Simulation summary

La3HfN2 (I4/mmm) by mBEEF => volume 21.8 Å³ per atom